Calculated properties

When a P_S center in a sheet of S2W (-2% in-plane biaxial strain, 1 in 24 substituted) is calculated with PBE, the calculated widest band gap in the vicinity of the Fermi level is 1.826 eV and the calculated energy gap between occupied and unoccupied states is 0.000 eV. We ran SCAN on a V_Se× center in ordered Cd0.5Hg0.5S0.75Se0.25 (R3m) (supercell size: 32 atoms) and found that its calculated widest band gap in the vicinity of the Fermi level is 0.620 eV and its calculated energy gap between occupied and unoccupied states is 0.620 eV. When GaInO4Zn (R-3m) is measured, the band gap is 3.5 eV (single crystal). When GaInO4Zn (R3m) is calculated with HSE06, the calculated widest band gap in the vicinity of the Fermi level is 2.764 eV and the calculated energy gap between occupied and unoccupied states is 2.764 eV. Measurements on undoped HfO4Si (amorphous) find a band gap of 6.0 eV. When a V_Si× center in HfO4Si (F-43m) (supercell size: 24 atoms) is calculated with HSE06@PBE, the calculated widest band gap in the vicinity of the Fermi level is 2.535 eV, the calculated energy gap between occupied and unoccupied states is 1.306 eV, the net spin magnetic moment per cell is 4 μ_B and the largest local spin magnetic moment μ_spin is 0.701 μ_B.